Tl3CrPu2Se6 (No. 12)
functional: r²SCAN+rVV10
thallium 6s occupation number per atom: 1.9
VBM-referenced center of mass of the occupied Tl 6s partial DOS: -5.14 eV
thallium 6p occupation number per atom: 0.9
chromium 3d occupation number per atom: 4.7
VBM-referenced center of mass of the occupied Cr 3d partial DOS: -2.59 eV
plutonium 6d occupation number per atom: 2.0

HfNbMn4 (No. 216)
functional: DFT (r2SCAN)
magnetization M: 0.00 μB per atom

La2IrAu3Ga4 (No. 115)
functional: DFT (r2SCAN)
reflectance at a wavelength of 450 nm: 48 %
reflectance at a wavelength of 550 nm: 54 %
reflectance at a wavelength of 633 nm: 56 %
reflectance at a wavelength of 650 nm: 56 %

CsTlPbF6 (P312)
functional: DFT (r2SCAN)
me* (DOS): 10 m₀
electron effective density of states (Nc) at 300 K: 8.5e+20 per cm³
energy separation between the two lowest conduction bands: 1.95 eV
mh*: 6.9 m₀
m*_DOS,h: 13 m₀
effective density of states for holes at T = 300 K: 1.2e+21 per cm³